Calculated properties

AP-stacked MoS2/WS2 vdW heterobilayer (bottom → top, AbA CbC), stacking written bottom first, anions in caps, coherently strained layers, applied E_z = D/ε_0 with +z up the layer normal, fixed geometry
functional: r²SCAN+rVV10
remark: not checked against measurements
energy relative to AbA BaB stacking at 2 V/nm: 16.27 meV per unit cell